Simulation summary

rev-vdW-DF2 run on amorphous SiO2 with 4.1 OH per nm², band of the antisymmetric deformation of CH3 bonded to O (4 modes per cell) at the reacting site after the step O-H* + Si(nPr)(OMe)3 → O-Si(nPr)(OMe)2* + MeOH, 1.5 nm² cell (remark: such values missed their lab check in r2SCAN+rVV10; one small patch, and a learned potential made the glass; the product may have lower forms) finished: intensity-weighted average harmonic wavenumber = 1448 cm-1
PBEsol run on β-Si3N4(0001) with surface densities of 6.0 nm⁻² for NH2 and 6.0 nm⁻² for NH, band of the rock of NH2 bonded to Si (one mode per cell) at the reacting site after the step N-H* + SiMe3Cl → N-SiMe2Cl* + CH4, simulation cell of 1.5 nm² (remark: such values missed their lab check in r2SCAN+rVV10; the product may have lower forms; less sure, as it couples to atoms that were held) finished: ν̃_harm = 879 cm-1
PBEsol run on bare Ru(0001), band of the in-plane vibration of H bonded to three Ru (the lower in wavenumber of 2 such; one mode per cell) at the reacting site after the step N2H4 → NHNH2* + H* (N2H4 dissociates at a bond to H), 1.0 nm² cell (remark: such values missed their lab check in r2SCAN+rVV10; the product may have lower forms) finished: ν̃_harm = 805 cm-1
PBEsol run on hydroxylated monoclinic HfO2(-111), with 2.3 terminal OH and 2.3 bridging OH per nm², band of the O-H stretch of hydrogen-bonded OH bonded to two Hf (2 modes per cell) at the reacting site before the step OH* + EtSH → SEt* + H2O, 1.3 nm² cell (remark: such values missed their lab check in r2SCAN+rVV10) finished: intensity-weighted average harmonic wavenumber = 2684 cm-1